Simulation summary

1. gas-phase dissociation Mg(allyl)2⁻ (rearranged) → Mg(allyl)⁻ + allyl: ωB97M-V//ωB97X-D3(BJ) (remark: not checked against measurements) dissociation energy D_0 1.40 eV
2. Ta(NH2)F2(ads) → Ta(NH)F2(ads) + H(ads) on ε-TaN(10-11) (N termination): harmonic transition-state theory on rev-vdW-DF2 (remark: this method missed its lab check on barriers) log10 of the forward rate constant in s⁻¹ at 200 °C 3.2, log10 of the forward rate constant in s⁻¹ at 300 °C 4.9, log10 of the forward rate constant in s⁻¹ at 400 °C 6.1, log10 of the site-normalized backward rate constant in s⁻¹ at unit coverages, 300 °C -5.5
3. Ir (Fm-3m, cubic), step along [010] on the (100) surface, 9-fold coordinated Ir atom (neighbors within 3.25 Å) on the stepped (701) surface with 13.4 Å wide terraces and unreconstructed single-layer steps: GGA-PBEsol outward displacement from the bulk position normal to the vicinal surface -0.02 Å, mean signed deviation of bond lengths from their bulk values -1.0 %, centre of gravity of the occupied d states referenced to the Fermi energy -3.21 eV
4. monoclinic HfO2, point defect Ti_i, charge +3, spin 1/2, about C1 symmetry, nucleus: Hf with 7 O at 2.02 to 2.27 Å and 1 Ti at 2.69 Å, 2.69 Å from the atom with the most spin: HSE (remark: hardly checked against measurements for such a metal; the isotropic part lacks core polarization) ¹⁷⁷Hf isotropic hyperfine parameter a_iso -4.80 MHz, ¹⁷⁷Hf anisotropic hyperfine parameter b (A∥ = a + 2b) 2.48 MHz
5. 4H-SiC(11-20), otherwise H-terminated, reaction Br* + H* → HBr(g) (recombinative desorption) at two bonded surface atoms (Si-Br and C-H), in-plane supercell area 1.07 nm²: transition-state theory on HSE06-D3(BJ)//r2SCAN+rVV10 (remark: r2SCAN+rVV10 missed its lab check on barriers; the products lie above the transition state; the saddle may be that of another motion) log10(k/s⁻¹) at 1100 °C 1.4, log10(k/s⁻¹) at 1350 °C 3.5, log10(k/s⁻¹) at 1600 °C 5.1
6. H-terminated Si(110) except at the reaction site, reaction GeH3* + H* → GeH2* + H2(g) (elimination from an adsorbed fragment; the group's H leaves with the other site's H) at two bonded surface atoms (Ge-GeH3 and Ge-H), in-plane supercell area 1.25 nm²: r2SCAN+rVV10 TS distance between the two H atoms that become bonded 0.81 Å, transition-state interatomic distance of the Ge–H bond broken in the reaction, smaller of two values 2.16 Å, TS bond length of the longer of the two Ge–H bonds that are cleaved 2.29 Å, lower bound on the size of the imaginary frequency along the reaction coordinate at the TS 163 cm⁻¹
7. Pt(MeCp)Me3 adsorbed on amorphous Al2O3 with 7.2 OH per nm², not dissociated, surface concentration 0.90E14 cm-2: RPBE-D3//r2SCAN+rVV10 (remark: not checked against measurements; one small patch, and a learned potential made the glass; the surface is metastable, as it has a lower form) energy of adsorption, negative when adsorption is favorable -0.99 eV
8. gas-phase dissociation Zr(SiMe3)Cl3 → Zr(SiMe3)Cl2 + Cl: B2GP-PLYP-D3(BJ)//ωB97X-D3(BJ) (remark: not checked against measurements) ΔE_diss(0 K) 5.34 eV
9. gaseous CrO(OH)⁺, triplet, cation of: hydroxooxochromium: ωB97X-D3(BJ) harm. freq. (mode 1/6, ascending) 196 cm⁻¹, harm. freq. (mode 2/6, ascending) 517 cm⁻¹, harm. freq. (mode 3/6, ascending) 593 cm⁻¹, harm. freq. (mode 4/6, ascending) 871 cm⁻¹, harm. freq. (mode 5/6, ascending) 1192 cm⁻¹, harm. freq. (mode 6/6, ascending) 3821 cm⁻¹
10. Hf2Si (I4/mcm), r2SCAN structure: HSE G/A (ballistic) across (001) 0.483 ×10¹⁵ S/m², G/A (ballistic) across (100) 0.252 ×10¹⁵ S/m², G/A (ballistic) across (110) 0.246 ×10¹⁵ S/m², G/A (ballistic) across (101) 0.423 ×10¹⁵ S/m², G/A (ballistic) across (111) 0.385 ×10¹⁵ S/m²
11. gas-phase dissociative electron attachment e⁻ + B(SMe)3 → B(SMe)2⁻ + SMe: ωB97M-V//ωB97X-D3(BJ) (remark: not checked against measurements) thermochemical reaction threshold ΔE(0 K) 3.24 eV
12. the gas-phase reaction TeH(iBu) → TeH2 + Me2C=CH2: r2SCAN-D4//PBE0-D3(BJ) (remark: not checked against measurements) 298 K reaction enthalpy 74.1 kJ/mol